Calculated properties

DFT (PBEsol) run on gamma-ZrH [P42/mmc] finished: DOS near EF (about ±0.2 eV) = 0.543 states/eV per atom, avg. Fermi velocity vF = 3.520 10⁵ m/s
DFT (PBE) run on orthorhombic BiAlNiPd [Pmn21], (100) face, 8.3 Å film finished: DOS near EF (about ±0.2 eV) = 0.511 states/eV per atom
DFT-LDA run on trigonal NiFe2 [P-3m1], (10-10) face, 10.1 Å film (remark: doubtful) finished: DOS near EF (about ±0.2 eV) = 1.238 states/eV per atom, DOS spin polarization near EF = -28.89 %, largest on-site spin moment = 2.588 μB
DFT-LDA run on Ni2Cu3 [C2/m] (remark: doubtful) finished: DOS near EF (about ±0.2 eV) = 0.711 states/eV per atom
DFT (PBE) run on orthorhombic Sn8AuPd [C222], (010) face, 17.4 Å film (remark: doubtful) finished: DOS near EF (about ±0.2 eV) = 0.434 states/eV per atom
PBEsol+D3 run on trigonal Pb3Ge2Si [P3m1], (11-20) face, 9.0 Å film (remark: doubtful) finished: DOS near EF (about ±0.2 eV) = 0.159 states/eV per atom
DFT (PBEsol) run on NbWS4 [Cm], sheet, 1 layer finished: DOS near EF (about ±0.2 eV) = 0.470 states/eV per atom
revPBE run on L12 Ag3Mg [Pm-3m], (111) face, 9.4 Å film (remark: doubtful) finished: DOS near EF (about ±0.2 eV) = 0.479 states/eV per atom
DFT (PBE) run on orthorhombic Ni2GeSi [Pmc21], (010) face, 5.7 Å film finished: DOS near EF (about ±0.2 eV) = 0.660 states/eV per atom
DFT (PBEsol) run on tetragonal NiCoFe [I4mm], (100) face, 3.7 Å film finished: DOS near EF (about ±0.2 eV) = 1.201 states/eV per atom, DOS spin polarization near EF = -73.86 %, largest on-site spin moment = 2.845 μB
WC run on trigonal Al3NiPt [P3m1], (11-20) face, 6.2 Å film finished: DOS near EF (about ±0.2 eV) = 0.379 states/eV per atom
rev-vdW-DF2 run on rock-salt titanium(III) nitride, (110) face, 8.9 Å film finished: DOS near EF (about ±0.2 eV) = 0.411 states/eV per atom